[transition-state theory on r2SCAN+rVV10] clean TiN(100), reaction C4H7O* + H2O → butanal + OH* at a full inhibitor layer of butanal (bound by butanal → C4H7O* + ½ H2; 5.6 per nm²), surface cell area 1.78 nm², p = 10 Pa (remark: this method missed its lab check on layers' densities and losses; other bonds change too): log10 of the rate constant of the reverse reaction in s⁻¹ at 250 °C = 6.4, Ea for desorption of the gaseous product (Arrhenius, 250 °C) = 1.22 eV, log10(ν_des / s⁻¹) of the gaseous product at 250 °C = 20.1, log10[k_des(product) (s⁻¹)] at 250 °C = 8.3